Si(100)-(2×1), with one NH2 and one H on each dimer, and every NH2 on the same side of the row, reaction N-H* + BCl3 → N-BCl2* + HCl (first ligand exchange), 1.18 nm² cell by HSE06-D3(BJ)//r²SCAN+rVV10 (remark: its k-points omit Γ, so the gap may be too wide) -> theoretical gap between the highest occupied and lowest unoccupied levels of the unreacted thin slab (surface states included) 1.96 eV, highest occupied level of the slab relative to the vacuum level before the reaction -4.82 eV, energy of the slab's lowest unoccupied state relative to the vacuum level before reaction -2.86 eV, theoretical electronic gap of the thin slab model with its surface states following the reaction and release of any volatile product 2.00 eV, highest occupied level of the slab relative to the vacuum level after the reaction and removal of any gaseous product -5.13 eV, lowest unoccupied eigenvalue of the final-state slab (E_vac = 0, any gas-phase product removed) -3.13 eV
SiO2 (amorphous, free surface OH: 1.4 nm⁻²), etch step (*O)2SiF2 + H2O(g) → (*O)SiF2(OH) + *OH (H2O breaking the Si-O back bond; once the site has reacted with 1 HF), cleavage of the 1.60 Å bond of the Si initially coordinated by F at 1.58 and 1.58 Å and O at 1.59 and 1.60 Å, cell area 1.45 nm² by HSE06-D3(BJ)//r²SCAN+rVV10 (remark: one patch of a glass that a learned potential made; one site of one small amorphous model; the surface is metastable, as it has a lower form) -> theoretical gap between the highest occupied and lowest unoccupied levels of the thin slab before reaction, including surface states 7.01 eV, highest occupied level of the slab relative to the vacuum level before reaction -9.08 eV, slab LUMO energy vs. vacuum before the reaction step -2.07 eV, theoretical E_gap (thin slab, incl. surface states, TS) 6.95 eV, theoretical post-reaction thin-slab bandgap (products adsorbed, surface states included) 7.06 eV
β-Si3N4(0001) surface with 6.0 NH2 groups and 6.0 NH groups per nm², etch step (*N)2(*NH)HfF + HF(g) + H2O(g) → (*N)2HfF2···*NH2 + H2O(g) (HF adding across the Hf-N back bond (to *NH), with H2O as the proton's relay; Hf in place of the reacting Si atom; the site also has a dative bond to *NH), supercell cross-section 1.50 nm² by HSE06-D3(BJ)//r²SCAN+rVV10 -> theoretical gap between the highest occupied and lowest unoccupied levels of the thin slab before reaction, including surface states 4.33 eV, highest occupied level of the slab relative to the vacuum level before reaction -5.16 eV, slab LUMO energy vs. vacuum before the reaction step -0.83 eV, theoretical E_LUMO − E_HOMO of the reacted thin slab (surface states counted, any gas product removed) 4.54 eV, highest occupied energy level of the slab relative to vacuum after the reaction step and removal of any gaseous product -5.33 eV, lowest unoccupied orbital energy ε_LUMO of the slab relative to E_vac (post-step, any volatile product removed) -0.78 eV
chlorine-passivated Ge(100)-2×1 surface with one chlorine atom on each dimer atom, etch step (*Ge)2(*GeCl)GeCl + Br2(g) → (*Ge)2GeBrCl + *GeBrCl (Br2 breaking the Ge-Ge dimer bond), supercell cross-section 1.28 nm² by HSE06-D3(BJ)//r²SCAN+rVV10 (remark: its k-points omit Γ, so the gap may be too wide) -> theoretical gap between the highest occupied and lowest unoccupied levels of the thin slab before reaction, including surface states 1.69 eV, highest occupied level of the slab relative to the vacuum level before reaction -6.68 eV, slab LUMO energy vs. vacuum before the reaction step -4.99 eV, theoretical post-reaction thin-slab bandgap (products adsorbed, surface states included) 1.50 eV
clean m-ZrO2 (-111) surface, etch step PF3(g) → F (on 1 Zr) + PF2 (on 1 O and 2 Zr) (PF3 breaking its P-F bond), supercell cross-section 1.33 nm² by r²SCAN+rVV10 (remark: the saddle covers only a later part of the step) -> theoretical E_gap (thin slab, incl. surface states, TS) 4.12 eV
otherwise H-covered 4H-SiC(000-1), reaction SiH3* + H* → SiH2* + H2(g) (elimination from an adsorbed fragment; the group's H leaves with the other site's H) at two neighbouring top atoms (C-SiH3 and C-H), 0.98 nm² cell by HSE06-D3(BJ)//r²SCAN+rVV10 (remark: its k-points omit Γ, so the gap may be too wide) -> theoretical gap between the highest occupied and lowest unoccupied levels of the unreacted thin slab (surface states included) 3.81 eV, highest occupied level of the slab relative to the vacuum level before the reaction -4.96 eV, energy of the slab's lowest unoccupied state relative to the vacuum level before reaction -1.14 eV, theoretical energy gap of the thin slab including surface states at the reaction's saddle point 3.07 eV, theoretical electronic gap of the thin slab model with its surface states following the reaction and release of any volatile product 3.79 eV, highest occupied level of the slab relative to the vacuum level after the reaction and removal of any gaseous product -4.93 eV
non-crystalline InGaZnO4 with an adsorbate-free surface, reaction HfCl3* → HfCl2* + Cl* (further dissociation; following HfCl4 → HfCl3* + Cl*; the grafted Hf is bonded to three O of the surface), slab area 1.16 nm² per cell by HSE06-D3(BJ)//r²SCAN+rVV10 (remark: one patch of a glass that a learned potential made) -> theoretical gap between the highest occupied and lowest unoccupied levels of the unreacted thin slab (surface states included) 2.94 eV, highest occupied level of the slab relative to the vacuum level before the reaction -8.36 eV, energy of the slab's lowest unoccupied state relative to the vacuum level before reaction -5.41 eV
bare (10-10) surface of AlN, etch step HCl(g) → Cl (on 1 Al) + H (on 1 N) (HCl splitting its H-Cl bond, starting over Al and N), supercell cross-section 0.93 nm² by HSE06-D3(BJ)//r²SCAN+rVV10 -> theoretical gap between the highest occupied and lowest unoccupied levels of the thin slab before reaction, including surface states 3.89 eV, highest occupied level of the slab relative to the vacuum level before reaction -6.34 eV, slab LUMO energy vs. vacuum before the reaction step -2.45 eV, theoretical post-reaction thin-slab bandgap (products adsorbed, surface states included) 3.48 eV